Simulation summary

Formula	Symmetry	Method	Remark	E_mix (ref. InGa3NAs3 and InAl3NAs3, both Pmm2) [meV/atom]
Al1 As6 Ga5 In2 N2	No. 8	PBEsol0	doubtful: it includes the strain energy of another functional's geometry	-7.197